Calculated properties

Crystal	Functional	Remark	Result
film of MnIr(101) [P4/mmm] on FeF2(101) [P4_2/mnm]	r2SCAN+rVV10	-	shortest distance across the interface 2.09 Å; interface dipole 0.47 eV
interface between Bi and CdS(10-10)	r2SCAN with HSE06 band edges	this method failed a lab check: a barrier's change between two contacts on one III–V crystal; this method failed a lab check: a barrier's change between two nitrides or other such compounds on Si or Ge	electron barrier height 0.57 eV; hole barrier height 1.60 eV